Simulation summary

crystal & system & theory & shortest N(adsorbate)-Cu(surface) bond length [Å] \\
\hline
Al(NMe2)3 adsorbed on bare Cu(111) & coverage 0.67 per nm², intact & vdW-DF2 & 2.24 \\